Calculated properties

- CaWN2 [I-42d]: r²SCAN cell volume per atom 13.9 A^3/atom
- AuBa₂As [R3̄m]: r2SCAN+rVV10 cell volume per atom 36.9 A^3/atom